trigonal Mg2Ga2Se4S (No. 164)
functional: rev-vdW-DF2
volume per atom: 22.9 Å³/atom

NbO2Cl (P21/m)
functional: optB86b-vdW
formation enthalpy: -2.41 eV per atom

monoclinic AgPH2Se2 (No. 12)
functional: r2SCAN
effective mass of electrons: 0.51 mₑ

triclinic CaCd(SeCN)4 (No. 2)
functional: r2SCAN
magnetization M: 0.00 μB/atom

MgZn3Ti2O8 (C2/c)
functional: r2SCAN
magnetization M: 0.00 μB/atom

orthorhombic NbPdGe (No. 62)
functional: r2SCAN, from the Fermi surface
⟨ħω_p⟩: 2.72 eV

orthorhombic HfTaB4 (No. 71)
functional: r2SCAN
magnetization M: 0.00 μB/atom

KSrIrH6 (F-43m)
functional: HSE06
theoretical energy gap: 4.58 eV

tetragonal SrTiN2 (No. 122)
functional: r2SCAN with independent particles and HSE06's gap, where absorption reaches 1 per μm
threshold energy hν for an absorption coefficient of 1 per micron: 3.69 eV

monoclinic KAuCl3 (No. 12)
functional: an independent-particle absorption spectrum (r2SCAN+rVV10, shifted to HSE06's gap)
remark: on HSE06's gap
refractive-index anisotropy at 589 nm: 1.766
n at 589 nm: 2.69

rhombohedral Ti3B2C2 (No. 166), compare: mixture
functional: LDA
DFT-LDA atomic volume: 9.05 Å³/atom
formation energy in the local density approximation: -1.020 eV per atom

YAu8 (I4/mmm)
functional: r2SCAN
magnetization M: 0.00 μB/atom

Th2O2Te (I4/mmm)
functional: r2SCAN+rVV10
formation enthalpy: -2.93 eV per atom

reidite (ZrSiO4) (No. 88)
functional: r2SCAN
high-frequency relative permittivity: 4.22
min. optical phonon freq. (Γ point): 200 cm^-1
highest zone-centre phonon wavenumber with the longitudinal-optical (LO) correction: 1023 cm^-1
average frequency of the IR-active modes: 296 cm^-1
experiment: ZrSiO4 (phase not stated): electronic permittivity 3.8 (refractive index squared)

HgI4 (P-4m2)
functional: r2SCAN
theoretical energy gap: 0.00 eV

tetragonal Tl2Ba2AgO6 (No. 139)
functional: r2SCAN
minimum plasma frequency over polarization directions: 0.21 eV
solar absorptance of a flat surface: 73 %
T_vis (daylight, 200 nm thick film): 22 %